First-principles data

- cubic NiCu₂Al (F4̄3m), at 6 GPa: GGA-PBEsol cell length a 5.642 angstrom, density ρ 7.870 g/cm3, average distance from each atom to its closest neighbor 2.443 angstrom, shortest Al–X distance (X in the first shell) 2.443 angstrom, distance from Al to its farthest first-shell neighbor 2.443 angstrom, ΔV/V0 -3.276 %
- Mo2S3Te, sheet: r2SCAN meta-GGA cell length a 3.274 angstrom, length of lattice vector b 11.25 angstrom, average distance from each atom to its closest neighbor 2.452 angstrom, thickness d from the bottommost to the topmost atom 3.991 angstrom, shortest Mo–X distance (X in the first shell) 2.394 angstrom, distance from Mo to its farthest first-shell neighbor 2.723 angstrom
- monoclinic In₃Ga₂AlN₆ (Cm): GGA-PBE cell length a 12.44 angstrom, length of lattice vector b 3.369 angstrom, length of lattice vector c 8.080 angstrom, density ρ 6.041 g/cm3, average distance from each atom to its closest neighbor 2.016 angstrom, lattice parameter β (conventional cell) 105.0 °
- rhombohedral magnesium aluminum oxide (R3m): GGA-PBE cell length a 5.748 angstrom, length of lattice vector c 14.20 angstrom, density ρ 3.490 g/cm3, average distance from each atom to its closest neighbor 1.880 angstrom, shortest O–X distance (X in the first shell) 1.834 angstrom, distance from O to its farthest first-shell neighbor 2.064 angstrom [lab value: MgAl2O4 (spinel, Fd-3m): density 3.55 g/cm³]
- orthorhombic sodium niobium oxide (Pna2₁): DFT-LDA cell length a 5.438 angstrom, length of lattice vector b 5.360 angstrom, density ρ 4.811 g/cm3 [lab value: NaNbO3 (natroniobite): density 4.4 g/cm³ (natural mineral)]
- ScCu2GaO4 (P-3m1), -1.6% uniaxial strain along [0001]: GGA-PBEsol cell length a 3.111 angstrom, length of lattice vector c 11.21 angstrom, density ρ 5.403 g/cm3, average distance from each atom to its closest neighbor 1.869 angstrom, shortest Ga–X distance (X in the first shell) 2.029 angstrom, distance from Ga to its farthest first-shell neighbor 2.029 angstrom
- tetragonal FeCo₃PdNi₃ (P4̄m2), +1.2% uniaxial strain along [001]: GGA-PBEsol cell length a 3.528 angstrom, length of lattice vector c 7.126 angstrom, density ρ 9.646 g/cm3, average distance from each atom to its closest neighbor 2.467 angstrom, shortest Co–X distance (X in the first shell) 2.455 angstrom, distance from Co to its farthest first-shell neighbor 2.560 angstrom
- tetragonal ordered AlP₀.₅As₀.₅ (P4̄m2): GGA-PBEsol cell length a 3.943 angstrom, length of lattice vector c 11.14 angstrom, density ρ 3.065 g/cm3, average distance from each atom to its closest neighbor 2.407 angstrom, shortest P–X distance (X in the first shell) 2.384 angstrom, distance from P to its farthest first-shell neighbor 2.385 angstrom
- tetragonal ordered Sn₀.₇₅Si₀.₂₅ (P4̄m2), +0.8% uniaxial strain along [110]: r2SCAN meta-GGA cell length a 4.450 angstrom, length of lattice vector c 6.300 angstrom, density ρ 5.115 g/cm3, average distance from each atom to its closest neighbor 2.690 angstrom, shortest Si–X distance (X in the first shell) 2.652 angstrom, distance from Si to its farthest first-shell neighbor 2.652 angstrom
- LiNiVF6 (P42nm): PBE+U cell length a 4.703 angstrom, length of lattice vector c 9.260 angstrom
- rhombohedral ordered Al₀.₇₅In₀.₂₅N (R3̄m), at 20 GPa: GGA-PBEsol cell length a 2.895 angstrom, length of lattice vector c 28.73 angstrom, density ρ 6.013 g/cm3, average distance from each atom to its closest neighbor 2.028 angstrom, average Al-site bond length (6 nearest neighbors) 2.009 angstrom
- monoclinic ordered In₂.₅Al₀.₅N₂P (Cm): GGA-PBE cell length a 13.79 angstrom, length of lattice vector b 3.666 angstrom, length of lattice vector c 8.867 angstrom, density ρ 5.548 g/cm3, average distance from each atom to its closest neighbor 2.172 angstrom, lattice parameter β (conventional cell) 106.3 °
- NaLiAs2Se4 (Cm), +2% uniaxial strain along [010]: GGA-PBEsol cell length a 5.574 angstrom, length of lattice vector b 5.592 angstrom, length of lattice vector c 11.62 angstrom, density ρ 4.554 g/cm3, average distance from each atom to its closest neighbor 2.472 angstrom, shortest As–X distance (X in the first shell) 2.329 angstrom
- tetragonal ditantalum silicide (I4/mcm), +1.5% biaxial strain in the (001) plane: GGA-PBEsol cell length a 6.236 angstrom, length of lattice vector c 4.986 angstrom, density ρ 13.36 g/cm3, average distance from each atom to its closest neighbor 2.595 angstrom, shortest Si–X distance (X in the first shell) 2.493 angstrom, distance from Si to its farthest first-shell neighbor 2.646 angstrom [lab value: unstrained Ta2Si (CuAl2 type, I4/mcm): a = 6.157, c = 5.04 Å; unstrained Ta2Si (tetragonal, I4/mcm): density 13.54 g/cm³ (theoretical density)]
- rhombohedral PbSnAs₂ (R3m): PBE+D3(BJ) cell length a 4.175 angstrom, length of lattice vector c 26.77 angstrom, density ρ 5.864 g/cm3, average distance from each atom to its closest neighbor 2.667 angstrom, shortest Sn–X distance (X in the first shell) 2.598 angstrom, distance from Sn to its farthest first-shell neighbor 2.687 angstrom
- tetragonal Hf₈N₅ (P4̄m2), +3.6% uniaxial strain along [001]: r2SCAN meta-GGA cell length a 4.451 angstrom, length of lattice vector c 9.467 angstrom, density ρ 13.26 g/cm3, average distance from each atom to its closest neighbor 2.219 angstrom, shortest Hf–X distance (X in the first shell) 2.199 angstrom, distance from Hf to its farthest first-shell neighbor 2.445 angstrom
- rhombohedral PtCu₆ (R3̄m), -2% biaxial strain in the (0001) plane: r2SCAN meta-GGA cell length a 2.564 angstrom, length of lattice vector c 44.20 angstrom, density ρ 11.41 g/cm3, average distance from each atom to its closest neighbor 2.528 angstrom, shortest Pt–X distance (X in the first shell) 2.564 angstrom, distance from Pt to its farthest first-shell neighbor 2.692 angstrom
- tetragonal TaNiAl₂ (I4̄m2), -4.5% uniaxial strain along [001]: GGA-PBE cell length a 3.870 angstrom, length of lattice vector c 7.800 angstrom, density ρ 8.347 g/cm3, average distance from each atom to its closest neighbor 2.737 angstrom, shortest Ta–X distance (X in the first shell) 2.737 angstrom, distance from Ta to its farthest first-shell neighbor 2.747 angstrom
- tetragonal ordered Sn₀.₂₅Si₀.₂₅Ge₀.₅ (I4̄2d), +1.5% biaxial strain in the (001) plane: GGA-PBEsol cell length a 5.911 angstrom, length of lattice vector c 11.41 angstrom, density ρ 4.868 g/cm3, average distance from each atom to its closest neighbor 2.477 angstrom, shortest Sn–X distance (X in the first shell) 2.651 angstrom, distance from Sn to its farthest first-shell neighbor 2.651 angstrom
- tetragonal RuCo₂NiSi₈ (P4/mmm): GGA-PBE cell length a 3.797 angstrom, length of lattice vector c 11.21 angstrom, density ρ 5.162 g/cm3, average distance from each atom to its closest neighbor 2.327 angstrom
- B2 MgAg: GGA-PBEsol cell length a 3.282 angstrom, density ρ 6.206 g/cm3, average distance from each atom to its closest neighbor 2.843 angstrom [lab value: a = 3.287 Å (CsCl type (B2)), density 6.089 g/cm³ (beta', single crystal, 150 K)]
- monoclinic ordered CdS₀.₅Se₀.₅ (Cm): GGA-PBE cell length a 15.86 angstrom, length of lattice vector b 4.292 angstrom, length of lattice vector c 10.21 angstrom, density ρ 4.992 g/cm3, average distance from each atom to its closest neighbor 2.600 angstrom
- ordered MoSe₁.₇₅S₀.₂₅, 2D sheet: GGA-PBEsol cell length a 6.503 angstrom, average distance from each atom to its closest neighbor 2.473 angstrom, thickness d from the bottommost to the topmost atom 3.374 angstrom
- trigonal AgCuAl (P3m1), at 6 GPa: r2SCAN meta-GGA cell length a 2.770 angstrom, length of lattice vector c 6.367 angstrom, density ρ 7.789 g/cm3, average distance from each atom to its closest neighbor 2.575 angstrom, shortest Ag–X distance (X in the first shell) 2.703 angstrom, distance from Ag to its farthest first-shell neighbor 2.770 angstrom